DFT results

Within DFT-r2SCAN, orthorhombic barium iron telluride (BaFeTe3) (Aea2) is found to have an E_f of -0.84 eV/atom.
Within DFT-r2SCAN, tetragonal lithium niobium manganese hydride (Li6Nb4Mn5H30) (I4) is found to have an E_f of -0.21 eV/atom.
tetragonal molybdenum silver carbide (Mo6AgC) (P4/nmm) was studied in DFT-r2SCAN, where its E_f equals 0.04 eV/atom.
tetragonal thallium titanium oxide (Tl4TiO4) (I-4) was studied in DFT-r2SCAN, where its E_f equals -1.54 eV/atom.
cubic CoBe3 intermetallic (Fm-3m) was studied in DFT-r2SCAN, where its E_f equals -0.14 eV/atom.
AgInSb2 (P42/mmc) was studied in DFT-r2SCAN, where its E_f equals 0.18 eV/atom.
Within r2SCAN+rVV10, monoclinic cobalt tin arsenide (Co3Sn3As4) (P2_1/c) is found to have an E_f of -0.15 eV/atom.
monoclinic CaCdVO3Te (P2_1) was studied in DFT-r2SCAN, where its E_f equals -2.15 eV/atom.
orthorhombic platinum gold zirconium oxide (PtAu2ZrO5) (Pnma) was studied in r2SCAN+rVV10, where its E_f equals -1.45 eV/atom.
Within DFT-r2SCAN, vacancy-ordered double perovskite Cs2SnCl6 (Fm-3m) is found to have an E_f of -1.80 eV/atom.
Within DFT-r2SCAN, rhombohedral Hf4Ta2C3N2 (R-3m) is found to have an E_f of -1.32 eV/atom.
Within DFT-r2SCAN, orthorhombic zirconium chromium germanide (ZrCrGe2) (Pbam) (no spin) is found to have an E_f of -0.41 eV/atom.